A sheet of GeBiSbSe4 (+2.4% biaxial strain in its plane) was studied in PBEsol, where its average nearest-neighbor distance equals 2.801 angstrom, its thickness d from the bottommost to the topmost atom equals 10.12 angstrom, its shortest Bi nearest-neighbour distance equals 2.863 angstrom and its maximum first-shell Bi–neighbour separation r_max equals 3.048 angstrom.

Within GFN1-xTB (tight binding), GeSi4C7 [No. 174] (+0.75% shear strain between [11-20] and [1-100]) is found to have a calculated energy band gap of 0.68 eV.